Calculations on bis(N,N'-diisopropylacetamidinato)manganese adsorbed on TiN(100) (clean surface) (1.78 nm² cell) with r²SCAN+rVV10 yield a nearest-neighbor distance from the molecule's Mn to surface N of 2.06 Å, a nearest-neighbor distance from the molecule's N to surface Ti of 2.43 Å, a maximum relative elongation of the molecule's Mn–N bonds on adsorption of 11 % and a Bader net charge of the adsorbate of -0.27 e.